First-principles data

Task: estimate the RPBE//r2SCAN+rVV10 result for the reaction N-SiH2Cl* + N2H4 → N-SiH2(NHNH2)* + HCl (co-reactant's ligand exchange; following N-H* + SiH2Cl2 → N-SiH2Cl* + HCl; the grafted Si is bonded to one NH of the surface) on β-phase Si₃N₄(0001) with surface group densities of 6.0 nm⁻² (NH₂) and 6.0 nm⁻² (NH) (1.50 nm² cell) (remark: not checked against measurements).
Answer: adsorption energy before reaction (negative if bound) 0.16 eV

Task: estimate the CCSD(T)//ωB97X-D3(BJ) result for the abstraction reaction WO₂Cl₂ + H → WO₂Cl + HCl in the gas phase (remark: the same calculation in ωB97M-V missed its lab check on transition metals' reaction enthalpies; strong spin-orbit coupling is left out).
Answer: ΔH_rxn at 298 K 12.3 kJ mol⁻¹

Task: estimate the transition-state theory on optB88-vdW//r2SCAN+rVV10 result for bis(cyclopentadienyl)dihydridomolybdenum adsorbed on a full inhibitor layer of acetic acid (bound by AcOH + OH* → C2H3O2* + H2O; 5.4 per nm²) on amorphous Al₂O₃ surface with an OH density of 7.2 nm⁻² (1.11 nm² cell) (remark: not checked against measurements; one patch of a glass that a learned potential made; the reference layer relaxed to a lower form; the slab has a lower form; with estimated vibrations).
Answer: Arrhenius activation energy of molecular desorption at 250 °C 0.67 eV, log10 of the molecular desorption rate constant in s⁻¹ at 150 °C 9.0, log10 of the molecular desorption rate constant in s⁻¹ at 250 °C 10.5 and log10 of the molecular desorption rate constant in s⁻¹ at 350 °C 11.6

Q: What does DD-PBE0 give for F_O in a-InGaZnO₄ (at an O site originally bonded to Zn at 1.97 Å, Ga at 2.01 Å, In at 2.11 Å, In at 2.54 Å) (remark: a learned potential made the glass; not checked against measurements; one site in one model; includes a lasting rearrangement of the glass; a lower form of another sort isn't counted)?
A: The E_CBM - E(1−/1+) is -0.42 eV.

Task: estimate the HSE06 on r2SCAN+rVV10 geometries result for tetragonal (P42/nmc) HfO₂:La,F with La at a cation-site fraction of 12.5% and F at an anion-site fraction of 6.25% (stress-free, one quasi-random Hf28La4O60F4 cell) (remark: not checked against measurements; the tetragonal cell is distorted, and is tetragonal only on average).
Answer: calculated energy gap (counting any defect levels) 5.9 eV

Q: What does HSE06-D3(BJ)//r2SCAN+rVV10 give for the reaction Ga(NMe2)* + F* + Ga(NMe2)3(g) → Ga(NMe2)2* + GaF(NMe2)2(g) at a top Ga atom (originally bonded to 5 F) on GaF₃(011̄2) surface at its five-coordinated site (2.01 nm² cell) (remark: not checked against measurements; a state may be metastable; a structure isn't fully relaxed; its electronic state is in doubt)?
A: The ΔE of ligand uptake is -1.44 eV.

Q: What does r2SCAN+rVV10 give for Sc-substituted wurtzite AlN (27.1% cation-site substitution) ((0001) film at -1% biaxial strain, one quasi-random Al35Sc13N48 cell, uniform polarization reversal through the layered hexagonal structure)?
A: The VTS per cation is 19.99 Å3, the c/a at the transition state is 1.414 and the calculated energy gap (at the transition state) is 2.0 eV.

Q: What does DFT (r2SCAN) give for an O atom (bonded to 4 Ga; 3.82 Å from the defect) at an O vacancy (charge 0; the missing O was bonded to 2 Ga; nearest metals Ga at 1.3 Å, Ga at 1.6 Å, Ga at 3.0 Å, Ga at 3.5 Å and Ga at 3.7 Å) in non-crystalline Ga₂O₃ (remark: not checked against measurements; a learned potential made the glass; includes a lasting rearrangement of the glass; with the core hole its sign may differ)?
A: The initial-state O 1s core-level shift (CLS) from the mean O binding energy in the defect-free film is -0.63 eV and the initial-state O 1s core-level binding energy shift relative to the same atom in the defect-free structure is -0.20 eV.

Q: What does DFT (PBEsol) give for a Mn interstitial defect (Mnᵢ) in m-hafnium oxide (in the lowest form on its migration path) (remark: the supercell may bias an open shell's anisotropy; not checked against measurements)?
A: The minimum principal component of the elastic dipole tensor, charge state +2, Fermi level at the valence band maximum (positive for expansion) is 3.1 eV, the intermediate principal value of the elastic dipole tensor (positive = expansive) for charge state +2, Fermi level at the VBM is 7.9 eV and the largest elastic dipole eigenvalue at charge +2, Fermi energy at the valence-band maximum (positive if the lattice expands) is 13.5 eV.

Q: What does RPBE give for Mo substituting for Al at the Σ3 (112)[11̄0] symmetric tilt grain boundary in RuAl with the CsCl structure (one solute atom per 0.87 nm²) (remark: not checked against measurements)?
A: The segregation energy at the most stable site, relative to a substitutional site in bulk RuAl (negative = favorable segregation) is -0.47 eV.

Q: What does LAK on r2SCAN geometries give for bulk InP (F-43m) in which Ge substitutes for 6.25% of the P (N_Ge = 1.2×10²¹ cm⁻³) (periodic array of neutral dopants, at the undoped r2SCAN+rVV10 lattice, no spin-orbit coupling) (remark: not checked against measurements)?
A: The distance of EF below the VB edge is 0.194 eV and the depth of EF below the CB edge is 1.626 eV.

Q: What does DFT (r2SCAN) give for an O atom (neighbours Ga at 1.81 Å (which has 4 O), In at 2.11 Å (5 O), In at 2.16 Å (5 O); 2.63 Å from the defect) at interstitial H (charge -1; as H on metal; nearest metals In at 1.8 Å, In at 2.0 Å, In at 3.0 Å, Ga at 3.0 Å and Zn at 3.2 Å) in a-InGaZnO (In:Ga:Zn = 2:1:2) (remark: such values missed their lab check; a learned potential made the glass; usually not the lowest form at this charge)?
A: The ¹⁷O quadrupolar coupling constant C_Q is 4.16 MHz and the EFG tensor asymmetry is 0.49.

Q: What does harmonic transition-state theory on optB88-vdW//rev-vdW-DF2 give for the reaction CH4* → CH3* + H* on Al/Ni-terminated NiAl(110) precovered with 5.3 CH3 per nm² (0.94 nm² cell) (remark: the same calculation in rev-vdW-DF2 missed its lab check on clean surfaces' barriers)?
A: The log10 of the forward rate constant in s⁻¹ at 200 °C is -4.5, the log10 of the forward rate constant in s⁻¹ at 300 °C is -1.9, the log10 of the forward rate constant in s⁻¹ at 400 °C is 0.0, the log10 of the site-normalized backward rate constant in s⁻¹ at unit coverages, 300 °C is 5.8 and the log10 of the reactive sticking probability at 300 °C, assuming no blocking by the layer is -12.7.

Task: estimate the scalar-relativistic r2SCAN result for an isolated pair of neutral Cl and Xe atoms (lowest electronic state found, classical scattering by the repulsive part of the potential, Xe striking Cl at rest, by laboratory energy) (remark: not checked against measurements).
Answer: cross-section for nuclear stopping at an energy of 470 eV 772 eV Å², cross-section for nuclear stopping at an energy of 1411 eV 1360 eV Å², cross-section for nuclear stopping at an energy of 4704 eV 2220 eV Å² and cross-section for nuclear stopping at an energy of 14111 eV 3200 eV Å²

Task: estimate the DFT-LDA result for In-substituted wurtzite GaN (8.33% cation-site substitution) (stress-free, one quasi-random Ga44In4N48 cell, uniform polarization reversal through the layered hexagonal structure) (remark: not checked against measurements).
Answer: polarization switching barrier 471.0 meV per formula unit, ΔE(reversed − initial), same dopant site occupancy 0.0 meV per formula unit and half the switched polarization along c 133.8 μC/cm²

Q: What does rev-vdW-DF2//r2SCAN+rVV10 give for an inhibitor layer of pentanenitrile (bound by BuCN → C5H8N* + ½ H2) on pristine Mo(110) (1.54 nm² cell) (remark: r2SCAN+rVV10 missed its lab check on layers' densities and losses)?
A: The reaction energy per additional molecule on increasing the coverage from 0 to 0.7 nm⁻² is -3.32 eV, the reaction energy per additional molecule on increasing the coverage from 0.7 to 1.3 nm⁻² is -3.31 eV, the reaction energy per additional molecule on increasing the coverage from 1.3 to 2 nm⁻² is -2.79 eV, the reaction energy per additional molecule on increasing the coverage from 2 to 2.6 nm⁻² is -1.84 eV and the reaction energy per additional molecule on increasing the coverage from 2.6 to 3.3 nm⁻² is -0.07 eV.

Task: estimate the DD-r2SCAN result for a substitutional Cr impurity at the In site (CrIn) in bixbyite indium oxide in Ia3̄, no. 206 (in its lowest form at each charge) (remark: the supercell may bias an open shell's anisotropy; not checked against measurements).
Answer: algebraically smallest eigenvalue of Pij, the elastic dipole tensor, in the 0 charge state (positive if the crystal expands) -9.7 eV, second-largest principal component of the elastic dipole tensor for charge state 0 (positive if the defect expands the lattice) -9.7 eV and largest principal value of the elastic dipole tensor in charge state 0 (positive for lattice expansion) -8.5 eV

Task: estimate the ωB97M-V//ωB97X-D3(BJ) result for gaseous XeF2 (name: xenon difluoride) (remark: not checked against measurements).
Answer: vertical ionization potential 12.44 eV, adiabatic ionization potential 12.29 eV, EA (vertical) 0.65 eV and AEA 2.64 eV

Task: estimate the r2SCAN+rVV10 with HSE06 band edges result for a substitutional Br impurity at the N site (BrN) in h-boron nitride (with the pure elements as reservoirs) (remark: not converged with the cell's size; not checked against measurements).
Answer: formation energy with the Fermi level at midgap 8.65 eV and preferred defect charge q with the electron chemical potential at mid-gap 0.00 e

Q: What does RPBE//rev-vdW-DF2 give for CH₃CH₂CH₂* → CH₃CH₂CH* + H* on Pt(111) (remark: not checked against measurements)?
A: The reaction energy with each species adsorbed separately is 0.08 eV.

Task: estimate the r2SCAN ΔSCF on r2SCAN+rVV10 geometries result for an O atom (in a molecule with no bond to the surface; bonded to C; accepting an H bond from O) of intact adsorbed HCOOH on (101) surface of α-cristobalite SiO₂ bearing 2.4 trimethylsiloxy and 2.4 OH groups per square nanometer (coverage 0.61 per nm²) (remark: not checked against measurements; one of several forms of this termination; at best metastable, as a reacted form is lower).
Answer: O 1s binding energy shift relative to O bonded to C in gas-phase HCOOH -1.37 eV, O 1s initial-state shift vs. C-bound O in HCOOH(g) -0.06 eV and core-hole screening part of the O 1s CLS relative to O bonded to C in an isolated HCOOH molecule -1.31 eV

Q: What does RPBE//r2SCAN+rVV10 give for phenol adsorbed on bare Ru(0001) (1.01 nm² cell) (remark: not checked against measurements)?
A: The molecular adsorption energy, E(surface + molecule) − E(surface) − E(molecule) is -0.46 eV.

Task: estimate the DFT (r2SCAN) result for an O vacancy with added N near the interface of amorphous Al2O3 on amorphous InGaZnO4 (5.1 Å into the amorphous Al2O3 from interface 2) (remark: one site in one model; includes a wider rearrangement of the stack; a lower structure may be missing; an unsure charge correction; not checked against measurements).
Answer: DFT reaction energy of passivation against N₂ molecules, EF at mid-gap in amorphous InGaZnO₄ (negative values exothermic) 3.07 eV and ΔE of the reaction defect + NH₃ → passivated defect + 3/2 H₂ at EF = midgap of amorphous InGaZnO₄ (ΔE < 0 exothermic) 4.06 eV

Q: What does RPBE//rev-vdW-DF2 give for SiCl₂I₂* -> SiCl₂I* + I* on δ-Ni₂Si(100) with Ni termination, in the b < a < c setting (remark: the barrier may be too low, as DFT didn't follow the whole path)?
A: The forward barrier Ea,fwd, referenced to the adsorbed reactant is 0.38 eV and the TS energy vs. gas-phase reactant is -0.13 eV.

Q: What does CCSD(T)//ωB97X-D3(BJ) give for the homogeneous gas reaction in which MoCl₄ oxidatively adds CH₃OH to afford MoH(CH₃O)Cl₄ (remark: the same calculation in ωB97M-V missed its lab check on activation energies; its basis overbinds saddles with such heavy atoms, so the barrier is probably too low)?
A: The enthalpy barrier at 298 K with respect to the free reactants on the singlet potential energy surface is 177.9 kJ mol⁻¹.

Task: estimate the ωB97M-V/SMD//B3LYP-D4 with no outer waters result for the aqueous conversion of [Ni(C5H7O2)(OH)(H2O)3] (octahedral, triplet, ligand bound by 2 carbonyl O) to [Ni(C5H7O2)(OH)(H2O)2] (square pyramidal, triplet, ligand bound by 2 carbonyl O) (balanced by liquid water; ligand, in any protonation state: acetylacetonate) (remark: not checked against measurements).
Answer: standard Gibbs free energy change at 25 °C 5.7 kJ mol⁻¹

Task: estimate the r2SCAN+rVV10 result for Ca-substituted m-phase ZrO₂ (P21/c) with a Ca cation fraction of 3.12% and a compensating O-vacancy fraction of 1.56% (clamped to the polar phase's (001) plane at +1% biaxial strain, in its own lowest orientation, one quasi-random Zr31CaO63 cell).
Answer: Q_Bader(Ca), mean 1.57 e, Q_Bader(Zr), mean 2.68 e and Q_Bader(O), mean -1.34 e

Task: estimate the r2SCAN+rVV10 result for one Ni atom on free-standing graphene with a six-atom hole (one ring) whose 6 rim atoms each carry one F (remark: this method missed its lab check; a lower state that displaces an atom of the sheet isn't counted).
Answer: −ΔE_ads at the most stable site, relative to the free atom 1.55 eV, energy at the most stable site relative to bulk Ni 3.30 eV and energy of the lowest-energy site referenced to the adatom on the pristine sheet -0.36 eV

Task: estimate the DFT (PBEsol) result for a substitutional H impurity at the As site (HAs) in zinc blende boron arsenide (neutral, H relaxed off the site) (remark: from a small supercell, whose images affect the defect strongly).
Answer: on-site force constant of H along the softest direction 2.4 eV/Å², on-site IFC of H (intermediate axis) 2.4 eV/Å² and H self-force constant along the stiffest principal axis 22.9 eV/Å²

Q: What does LC-ωPBE-D3(BJ)/SMD//B3LYP-D4 give for the aqueous cleavage of the Si-O bond of SiF3-OSiH3 (a cluster model of SiO2) by HCl (3 further explicit waters, etchant at 1 mol/L, its parts already together, associative path) (remark: this method missed its lab check)?
A: The ΔG‡ at 25 °C (maximum rise in G from the reactants or any prior minimum) is 76.5 kJ mol⁻¹ and the log10 k (Eyring, per bond, k in s⁻¹, 25 °C, 1 M preassociated etchant) is -0.6.

Q: What does PW6B95-D3(BJ)//ωB97X-D3(BJ) give for the product complex of the gas-phase reaction HfCpCl3 + SiH(OSiH3)3 → Hf(Si(OSiH3)3)Cl3 + CpH (singlet; second reactant: a molecular model of a hydride; surface modeled: silica) (remark: not checked against measurements)?
A: The enthalpy minus the summed enthalpies of the isolated reactants, all at 298 K is 174.5 kJ mol⁻¹.

Task: estimate the r2SCAN+rVV10 result for the reaction Cl* + H* → HCl(g) (recombinative desorption) at neighbouring atoms of two dimers in one row (Si-Cl and Ge-H) on otherwise clean Si0.75Ge0.25(001)-2×1, strained to the lattice of Si (−1.0%) (2.36 nm² cell) (remark: one random arrangement of the alloy).
Answer: ΔE_ZPE of the reaction, with the products at infinite separation -0.07 eV